DFT-HSE06 predicts that InSbO4 (F-43m) has a calculated E_g of 3.69 eV.
DFT-HSE06 gives Be2ZnSe3 (Cc) (+3.6% biaxial strain in the (001) plane, other dimensions held) a calculated E_g of 3.52 eV.